First-principles data

tetragonal Ca₆CTeCl₆ (P4/mmm, no. 123); PET-OMat-S (machine-learned potential) (remark: without LO-TO splitting); highest zone-center phonon: 557 cm⁻¹
La4Al3InO12 (P-1); MACE-MPA-0 (machine-learned potential) (remark: without LO-TO splitting); highest zone-center phonon: 693 cm⁻¹
tetragonal Cu₆TaVTe₈ (P4̄m2, no. 115); MACE-MPA-0 (machine-learned potential) (remark: without LO-TO splitting); highest zone-center phonon: 271 cm⁻¹
FePd4Ni4 (C2/m); EAM (force field) (remark: without LO-TO splitting); highest zone-center phonon: 245 cm⁻¹
Mn2Fe3Pt5 (P4/mmm); PBEsol (remark: not the ground state; without LO-TO splitting); highest zone-center phonon: 262 cm⁻¹
BaCaAsH (P63mc); PBEsol (remark: without LO-TO splitting); highest zone-center phonon: 830 cm⁻¹
orthorhombic TiNi₂B₄ (Immm, no. 71); MACE-MPA-0 (machine-learned potential) (remark: without LO-TO splitting); highest zone-center phonon: 645 cm⁻¹
tetragonal Co₅Al₄Sn (P4/mmm, no. 123); PET-OMat-S (machine-learned potential) (remark: without LO-TO splitting); highest zone-center phonon: 389 cm⁻¹
rhombohedral InAlO₃ (R3c, no. 161), biaxially strained by -3% in the (101̄0) plane; r2SCAN (remark: without LO-TO splitting); highest zone-center phonon: 747 cm⁻¹
monoclinic KZn₂I₅ (C2, no. 5); SevenNet-l3i5 (machine-learned potential) (remark: without LO-TO splitting); highest zone-center phonon: 192 cm⁻¹
monoclinic SmAg₂Zn (C2/c, no. 15); PET-OMat-S (machine-learned potential) (remark: without LO-TO splitting); highest zone-center phonon: 188 cm⁻¹
ZrAgGa (P63/mmc); HSE06 (remark: without LO-TO splitting); highest zone-center phonon: 222 cm⁻¹
Co2AgSi4 (R-3m); PET-OMat-S (machine-learned potential) (remark: without LO-TO splitting); highest zone-center phonon: 360 cm⁻¹
tetragonal Co₃Pt₅ (P4/mmm, no. 123); MACE-MPA-0 (machine-learned potential) (remark: without LO-TO splitting); highest zone-center phonon: 222 cm⁻¹
C2N2O6S2 (C2/c), at 6 GPa; HSE06+D3(BJ) (remark: without LO-TO splitting); highest zone-center phonon: 1809 cm⁻¹
cubic CdScRhPt (F4̄3m, no. 216); PET-MAD-S 1.6 (machine-learned potential) (remark: without LO-TO splitting); highest zone-center phonon: 220 cm⁻¹